First-principles data

Formula; Symmetry; Case; Functional; Remark; Result
Au₆AgSn; P-6m2; neutral V_Au (site 2 of 2), supercell of 24 atoms; vdW-DF2; doubtful; N(E) within ~0.4 eV of E_F 0.278 states/eV per atom
PtZn₃; Pm-3m; -; DFT (LDA); -; N(E) within ~0.4 eV of E_F 0.299 states/eV per atom
Au₈Ga₂Sb; C2/m; -; DFT-HSE06; -; N(E) within ~0.4 eV of E_F 0.244 states/eV per atom
FeIr₆Pt; P4/mmm; neutral V_Fe, supercell of 32 atoms; r²SCAN+rVV10; -; "N(E) within ~0.4 eV of E_F 1.084 states/eV per atom; spin polarization P close to the Fermi level 10.40 %; largest local spin magnetic moment μ_spin 3.178 μ_B"